First-principles data

| crystal | space group | system | functional | result |
|---|---|---|---|---|
| Zn2Al2Se5 | C2 | As on Se's site | the study of a defect (r²SCAN, along one configuration coordinate) | full width at half maximum of the defect emission at 300 K 0.41 eV; Huang-Rhys factor of the defect 22.7 |
| W35C37 | P3m1 | - | r2SCAN | net magnetic moment μ 0.00 μB per atom |
| Zn2Al3Sb3Te2 | Cmc21 | - | r²SCAN+rVV10 | crystal density 4.80 g/cm3; E_hull (compound itself excluded from the hull) 16 meV/atom; cohesive energy Ec 3.14 eV atom⁻¹ |
| CsGaSb4 | Pnma | - | HSE06 | calculated VBM–CBM gap 0.88 eV |
| Ra3MgAu5 | Pmmn | - | r2SCAN | K0 41 GPa |
| BaSrHf2O6 | Fm-3m | - | r2SCAN | volume per atom 14.3 Å^3/atom |
| LiCu2TaS4 | P-42m | - | r²SCAN+rVV10 | crystal density 4.16 g/cm3; E_hull (compound itself excluded from the hull) 35 meV/atom; cohesive energy Ec 4.71 eV atom⁻¹ |
| CaPbScTaO6 | R3 | - | HSE06 | calculated lowest direct bandgap 4.75 eV; calculated Eg (with SOC) 4.40 eV |
| Nb6Sb3Te11 | R3m | - | r²SCAN+rVV10 | net magnetic moment μ 0.00 μB per atom |
| NaCd2AlO4 | Pmn21 | - | HSE06 | calculated VBM–CBM gap 2.96 eV |
| magnesium orthotellurate | R-3 | - | r2SCAN | volume per atom 10.9 Å^3/atom |
| Ti3Ru6AlSi2 | C2/m | (010) surface | r2SCAN | surface energy σ 2.61 J m-2 |
| RuPt4 | R-3m | ion: C, by: interstitial, directions: 1 | a learned potential (on structures that it relaxed and DFT didn't) | MLIP migration barrier of interstitial C along the lowest-energy path 1.92 eV |
| TcSi2 | I4/mmm | - | r²SCAN, harmonic | lowest Γ-point optical phonon frequency (r2SCAN, negative if imaginary) 257 cm⁻¹; ω_max(Γ) (r2SCAN, no LO-TO splitting) 428 cm⁻¹; lowest cell-doubling phonon frequency (r2SCAN, negative if imaginary) -104 cm⁻¹; wavenumber of the largest imaginary mode at the r²SCAN level (written as negative, 0 if absent) -104 cm⁻¹; phonon cutoff frequency from r2SCAN 428 cm⁻¹ |
| otavite (cadmium carbonate) | - | - | r2SCAN | net magnetic moment μ 0.00 μB per atom |
| SrAgTe2 | P4/nmm | - | r2SCAN | crystal density 6.33 g/cm3; E_hull (compound itself excluded from the hull) 68 meV/atom; cohesive energy Ec 3.29 eV atom⁻¹; Fermi-level density of states 0.11 per eV per atom |